First-principles data

When the barium strontium calcium telluride BaSr2CaTe4 in P2/m (+0.5% (100) biaxial strain) is calculated with r2SCAN meta-GGA, the longest distance from Te to its first shell of neighbours is 3.431 Å and the strain normal to the (100) plane is -0.441 %.
We ran r2SCAN meta-GGA on Sc4Se3STe2 in C2 (-1% biaxial strain in the (010) plane) and found that its longest distance from Te to its first shell of neighbours is 2.921 Å and its strain normal to the (010) plane is 0.772 %.
When BiSbSTe2 in Cm (under uniaxial strain of +1% in the [010] direction) is calculated with r2SCAN+D3(BJ), the longest distance from Te to its first shell of neighbours is 3.188 Å and the mean transverse strain is -0.320 %.
We ran r2SCAN meta-GGA on PbGe2Te3 in Cm (-2% (001) biaxial strain) and found that its longest distance from Te to its first shell of neighbours is 3.628 Å and its strain normal to the (001) plane is 6.914 %.
When Au4Rb4Se2TeS in Imm2 is calculated with r2SCAN meta-GGA, the longest distance from Te to its first shell of neighbours is 2.591 Å.
We ran r2SCAN meta-GGA on YNaSeTe in I212121 (+1.6% (001) biaxial strain) and found that its longest distance from Te to its first shell of neighbours is 3.183 Å and its strain normal to the (001) plane is -3.089 %.
We ran r2SCAN meta-GGA on Hg3MgSSe2Te in Cm (+1.2% (100) biaxial strain) and found that its longest distance from Te to its first shell of neighbours is 2.821 Å and its strain normal to the (100) plane is -1.063 %.
When Ba4SeTe3 in Cmmm (-0.8% biaxial strain in the (001) plane) is calculated with r2SCAN meta-GGA, the longest distance from Te to its first shell of neighbours is 3.543 Å and the strain normal to the (001) plane is 0.591 %.